Relaxed structures from a DFT study of CH3OH adsorbed on Ir(211) precovered with 1.6 (Cp) per nm²

They can include metastable forms and reference structures, such as a clean host or a free molecule. Learned potentials proposed many of the starting structures, and made any amorphous part.

A slab (C16H19Ir120O), relaxed in rev-vdW-DF2 with the first 60 atoms held:
156
Lattice="13.643 0 0 -2.7286 13.3674 0 0 0 25" pbc="T T F"
Ir 6.822 0 6
Ir -0.273 1.337 6
Ir 6.276 2.674 6
Ir -0.819 4.01 6
Ir 5.73 5.347 6
Ir -1.364 6.684 6
Ir 5.184 8.02 6
Ir -1.91 9.357 6
Ir 4.639 10.694 6
Ir -2.456 12.031 6
Ir 2.183 0.446 6.788
Ir 8.732 1.782 6.788
Ir 1.637 3.119 6.788
Ir 8.186 4.456 6.788
Ir 1.091 5.792 6.788
Ir 7.64 7.129 6.788
Ir 0.546 8.466 6.788
Ir 7.094 9.803 6.788
Ir 0 11.139 6.788
Ir 6.549 12.476 6.788
Ir 11.187 0.891 7.575
Ir 4.093 2.228 7.575
Ir 10.642 3.565 7.575
Ir 3.547 4.901 7.575
Ir 10.096 6.238 7.575
Ir 3.002 7.575 7.575
Ir 9.55 8.912 7.575
Ir 2.456 10.248 7.575
Ir 9.004 11.585 7.575
Ir 1.91 12.922 7.575
Ir 0 0 8.363
Ir 6.549 1.337 8.363
Ir -0.546 2.674 8.363
Ir 6.003 4.01 8.363
Ir -1.091 5.347 8.363
Ir 5.457 6.684 8.363
Ir -1.637 8.02 8.363
Ir 4.912 9.357 8.363
Ir -2.183 10.694 8.363
Ir 4.366 12.031 8.363
Ir 9.004 0.446 9.151
Ir 1.91 1.782 9.151
Ir 8.459 3.119 9.151
Ir 1.364 4.456 9.151
Ir 7.913 5.792 9.151
Ir 0.819 7.129 9.151
Ir 7.367 8.466 9.151
Ir 0.273 9.803 9.151
Ir 6.822 11.139 9.151
Ir -0.273 12.476 9.151
Ir 4.366 0.891 9.938
Ir 10.914 2.228 9.938
Ir 3.82 3.565 9.938
Ir 10.369 4.901 9.938
Ir 3.274 6.238 9.938
Ir 9.823 7.575 9.938
Ir 2.729 8.912 9.938
Ir 9.277 10.248 9.938
Ir 2.183 11.585 9.938
Ir 8.732 12.922 9.938
Ir 13.347 1.327 10.727
Ir 6.251 2.663 10.727
Ir 12.798 4.002 10.712
Ir 5.7 5.337 10.717
Ir 12.25 6.685 10.712
Ir 5.155 8.017 10.714
Ir 11.71 9.36 10.719
Ir 4.61 10.698 10.725
Ir 11.169 12.028 10.724
Ir 4.07 13.364 10.731
Ir 2.166 0.432 11.477
Ir 8.711 1.765 11.48
Ir 1.618 3.109 11.454
Ir 8.152 4.438 11.454
Ir 1.058 5.787 11.457
Ir 7.606 7.122 11.455
Ir 0.52 8.47 11.46
Ir 7.062 9.808 11.452
Ir -0.024 11.144 11.481
Ir 6.523 12.483 11.476
Ir 9.555 8.919 12.248
Ir 11.189 0.89 12.284
Ir 4.106 2.214 12.285
Ir 10.652 3.548 12.289
Ir 3.535 4.929 12.291
Ir 10.102 6.218 12.261
Ir 3 7.579 12.274
Ir 2.46 10.249 12.32
Ir 9.011 11.611 12.283
Ir 1.914 12.913 12.289
Ir 0.002 0.005 13.131
Ir 6.557 1.338 13.127
Ir 13.093 2.672 13.13
Ir 5.996 4.013 13.15
Ir 12.551 5.338 13.093
Ir 5.465 6.679 13.092
Ir 11.997 8.016 13.144
Ir 4.911 9.355 13.104
Ir 11.449 10.699 13.139
Ir 4.367 12.034 13.137
Ir 1.866 1.812 13.759
Ir 8.425 3.162 13.766
Ir 1.34 4.452 13.783
Ir 7.902 5.789 13.777
Ir 0.766 7.108 13.756
Ir 7.341 8.459 13.774
Ir 0.237 9.765 13.767
Ir 6.801 11.094 13.761
Ir 8.944 0.422 13.909
Ir -0.337 12.473 13.902
Ir 10.819 2.225 14.543
Ir 3.721 3.541 14.493
Ir 10.29 4.948 14.548
Ir 9.712 7.577 14.489
Ir 9.188 10.184 14.494
Ir 4.272 0.917 14.563
Ir 3.239 6.186 14.637
Ir 2.683 8.863 14.561
Ir 2.09 11.553 14.561
Ir 8.656 12.857 14.565
H 12.535 4.763 15.746
C 9.143 0.469 16.09
H 5.639 7.23 16.146
C -0.159 12.529 16.083
O 11.732 4.987 16.286
H -1.313 7.008 16.266
C 4.558 7.285 16.262
C 3.208 0.486 16.385
C 9.759 1.81 16.37
C 3.806 8.556 16.353
C 0.922 11.532 16.37
C 7.515 12.86 16.39
H 8.142 0.264 16.49
H -1.165 12.333 16.475
C 11.166 1.651 16.642
C 2.419 8.196 16.598
C 11.467 0.208 16.654
C 4.609 0.298 16.662
H 2.623 1.336 16.737
H 9.161 2.656 16.712
C 3.73 6.202 16.713
C 2.382 6.707 16.654
H 4.294 9.479 16.673
H 0.678 10.526 16.708
C 2.158 12.217 16.658
H 7.305 11.854 16.754
H 1.506 6.142 16.968
C 11.973 6.242 16.974
H 11.789 2.39 17.146
H 4.067 5.243 17.101
H 5.247 1.019 17.176
H 1.711 8.796 17.172
H 3.008 11.782 17.187
H 9.606 13.161 17.168
H 11.015 6.553 17.404
H -0.933 6.068 17.773

A slab (C16H19Ir120O), relaxed in rev-vdW-DF2 with the first 60 atoms held:
156
Lattice="13.643 0 0 -2.7286 13.3674 0 0 0 25" pbc="T T F"
Ir 6.822 0 6
Ir -0.273 1.337 6
Ir 6.276 2.674 6
Ir -0.819 4.01 6
Ir 5.73 5.347 6
Ir -1.364 6.684 6
Ir 5.184 8.02 6
Ir -1.91 9.357 6
Ir 4.639 10.694 6
Ir -2.456 12.031 6
Ir 2.183 0.446 6.788
Ir 8.732 1.782 6.788
Ir 1.637 3.119 6.788
Ir 8.186 4.456 6.788
Ir 1.091 5.792 6.788
Ir 7.64 7.129 6.788
Ir 0.546 8.466 6.788
Ir 7.094 9.803 6.788
Ir 0 11.139 6.788
Ir 6.549 12.476 6.788
Ir 11.187 0.891 7.575
Ir 4.093 2.228 7.575
Ir 10.642 3.565 7.575
Ir 3.547 4.901 7.575
Ir 10.096 6.238 7.575
Ir 3.002 7.575 7.575
Ir 9.55 8.912 7.575
Ir 2.456 10.248 7.575
Ir 9.004 11.585 7.575
Ir 1.91 12.922 7.575
Ir 0 0 8.363
Ir 6.549 1.337 8.363
Ir -0.546 2.674 8.363
Ir 6.003 4.01 8.363
Ir -1.091 5.347 8.363
Ir 5.457 6.684 8.363
Ir -1.637 8.02 8.363
Ir 4.912 9.357 8.363
Ir -2.183 10.694 8.363
Ir 4.366 12.031 8.363
Ir 9.004 0.446 9.151
Ir 1.91 1.782 9.151
Ir 8.459 3.119 9.151
Ir 1.364 4.456 9.151
Ir 7.913 5.792 9.151
Ir 0.819 7.129 9.151
Ir 7.367 8.466 9.151
Ir 0.273 9.803 9.151
Ir 6.822 11.139 9.151
Ir -0.273 12.476 9.151
Ir 4.366 0.891 9.938
Ir 10.914 2.228 9.938
Ir 3.82 3.565 9.938
Ir 10.369 4.901 9.938
Ir 3.274 6.238 9.938
Ir 9.823 7.575 9.938
Ir 2.729 8.912 9.938
Ir 9.277 10.248 9.938
Ir 2.183 11.585 9.938
Ir 8.732 12.922 9.938
Ir 6.799 0.001 10.723
Ir 13.35 1.332 10.727
Ir 6.249 2.664 10.735
Ir 12.801 3.995 10.717
Ir 5.703 5.341 10.72
Ir 12.249 6.686 10.709
Ir 5.154 8.008 10.716
Ir 11.708 9.357 10.714
Ir 4.61 10.697 10.723
Ir 11.166 12.03 10.726
Ir 2.167 0.451 11.479
Ir 8.713 1.767 11.481
Ir 1.621 3.101 11.478
Ir 8.16 4.439 11.451
Ir 1.058 5.779 11.46
Ir 7.603 7.119 11.451
Ir 0.518 8.464 11.452
Ir 7.059 9.805 11.459
Ir -0.023 11.145 11.459
Ir 6.522 12.484 11.477
Ir 9.55 8.919 12.247
Ir 11.19 0.887 12.283
Ir 4.096 2.22 12.29
Ir 10.656 3.551 12.295
Ir 3.556 4.886 12.28
Ir 10.099 6.217 12.262
Ir 2.992 7.602 12.289
Ir 2.456 10.254 12.276
Ir 9.013 11.61 12.279
Ir 1.919 12.924 12.324
Ir 0.003 0.005 13.128
Ir 6.559 1.345 13.136
Ir -0.543 2.669 13.134
Ir 6.005 4.014 13.135
Ir 12.543 5.346 13.079
Ir 5.454 6.677 13.145
Ir 11.994 8.013 13.143
Ir 4.914 9.346 13.094
Ir 11.453 10.692 13.146
Ir 4.367 12.039 13.11
Ir 8.432 3.163 13.766
Ir 1.316 4.481 13.767
Ir 7.896 5.791 13.778
Ir 0.79 7.126 13.774
Ir 7.336 8.454 13.775
Ir 0.214 9.777 13.752
Ir 6.807 11.099 13.76
Ir -0.304 12.441 13.767
Ir 8.947 0.422 13.914
Ir 1.847 1.778 13.91
Ir 10.825 2.226 14.545
Ir 3.169 6.213 14.489
Ir 9.71 7.577 14.489
Ir 9.189 10.182 14.491
Ir 4.279 0.859 14.563
Ir 3.728 3.591 14.56
Ir 10.291 4.95 14.551
Ir 2.689 8.856 14.635
Ir 2.133 11.533 14.564
Ir 8.659 12.857 14.564
H 12.567 4.834 15.699
C 9.158 0.476 16.096
C 2.038 1.839 16.09
H 5.048 9.851 16.183
O 11.769 5.005 16.267
H -1.419 7.061 16.278
C 3.966 9.92 16.282
C 3.119 0.841 16.376
C 9.777 1.815 16.375
C 2.679 3.164 16.387
C 3.226 11.2 16.371
C 7.53 12.865 16.394
H 8.16 0.279 16.507
H 1.035 1.644 16.491
C 11.185 1.654 16.64
C 1.779 9.364 16.64
C 1.833 10.852 16.591
C 11.484 0.211 16.651
C 4.357 1.526 16.658
H 9.181 2.661 16.721
C 4.082 2.974 16.658
H 2.098 4.014 16.746
C 3.12 8.845 16.723
H 3.711 12.114 16.718
H 0.146 13.204 16.718
H 7.321 11.86 16.764
H 0.886 8.809 16.922
C 11.975 6.251 16.982
H 11.808 2.395 17.143
H 3.44 7.881 17.114
H 5.209 1.094 17.185
H 4.728 3.695 17.16
H 1.12 11.454 17.156
H 9.625 13.16 17.16
H 11.033 6.477 17.493
H -0.86 6.107 17.715
